Calculated properties

Q: What does r2SCAN meta-GGA give for Ag<sub>3</sub>Rb<sub>2</sub>FrAs<sub>2</sub> [R-3m] (on the lattice of FrRb2Ag3P2)?
A: The mean distance to the nearest neighbour is 2.937 Å and the mean distance from the As site to its 3 nearest neighbours is 2.536 Å.

Task: estimate the r2SCAN meta-GGA result for GaBaLiSb<sub>2</sub> [I-4m2] (on the lattice of LiBaInSb2).
Answer: mean distance to the nearest neighbour 3.015 Å and mean distance from the Ga site to its 8 nearest neighbours 3.012 Å

Task: estimate the r2SCAN+D3(BJ) result for BiN<sub>2</sub>F<sub>5</sub> [Immm] (on the lattice of SbN2F5).
Answer: mean distance to the nearest neighbour 1.752 Å and mean distance from the Bi site to its 6 nearest neighbours 1.983 Å

Task: estimate the r2SCAN meta-GGA result for Cs2PbSe2O8 [R-3m] (on the lattice of Rb2PbSe2O8).
Answer: mean distance to the nearest neighbour 1.884 Å and mean distance from the Cs site to its 10 nearest neighbours 3.033 Å

Q: What does DFT (PBEsol) give for Sn<sub>6</sub>SSe<sub>4</sub>Te [P3m1] (on the lattice of Ge6SSe4Te)?
A: The mean distance to the nearest neighbour is 2.791 Å and the mean distance from the Sn site to its first shell of neighbours is 2.799 Å.

Q: What does r2SCAN+D3(BJ) give for LuScSe2BrCl [Pmm2] (on the lattice of LuScS2BrCl)?
A: The mean distance to the nearest neighbour is 2.593 Å and the mean distance from the Se site to its 4 nearest neighbours is 2.681 Å.

Task: estimate the r2SCAN meta-GGA result for CdZn<sub>2</sub>BeS<sub>4</sub> [P-42m] (on the lattice of BeZn2CdSe4).
Answer: mean distance to the nearest neighbour 2.367 Å and mean distance from the S site to its 4 nearest neighbours 2.455 Å

Q: What does r2SCAN meta-GGA give for monoclinic magnesium tungstate (+2.25% shear strain between [100] and [010])?
A: The mean distance to the nearest neighbour is 1.868 Å, the shortest distance from O to its first shell of neighbours is 1.785 Å and the longest distance from O to its first shell of neighbours is 2.172 Å.

Q: What does r2SCAN meta-GGA give for Sr2SnO4 [Pbam] (on the lattice of Ca2SnO4)?
A: The mean distance to the nearest neighbour is 2.127 Å and the mean distance from the Sr site to its 7 nearest neighbours is 2.457 Å.

Q: What does r2SCAN meta-GGA give for InCuZnMgS<sub>4</sub> [I-4] (+4.5% shear strain between [001] and [110])?
A: The mean distance to the nearest neighbour is 2.353 Å, the shortest distance from S to its first shell of neighbours is 2.312 Å and the longest distance from S to its first shell of neighbours is 2.489 Å.

Task: estimate the r2SCAN meta-GGA result for Zr<sub>2</sub>Ti<sub>2</sub>N<sub>3</sub> [C2/m] (on the lattice of Ti2V2N3).
Answer: mean distance to the nearest neighbour 1.934 Å and mean distance from the Zr site to its 4 nearest neighbours 2.108 Å

Q: What does r2SCAN meta-GGA give for Sr2Zn2In2Al3Ga [C2] (on the lattice of Sr2Zn2In2Cd3Ga)?
A: The mean distance to the nearest neighbour is 2.850 Å and the mean distance from the Al site to its first shell of neighbours is 2.881 Å.